With HSE, we obtain for Sn4OF6 [P2_12_12_1] a formation enthalpy of -2.1 eV/atom.
With r²SCAN, we obtain for VBa2N3 [Cmce] a formation enthalpy of -1.3 eV/atom.
With r²SCAN, we obtain for Mn4Sc3Ge4 [Immm] a formation enthalpy of -0.6 eV/atom.
Calculations on InN with r²SCAN yield a formation enthalpy of -0.1 eV/atom. Measurements on it find a formation enthalpy of -4.8 kcal/mol (298 K).